Simulation summary

Hg2ZnSTe2 (Imm2) was studied in Stillinger-Weber (force field), where its lowest ω_opt(Γ) (< 0 if imaginary) equals 46.53 cm-1.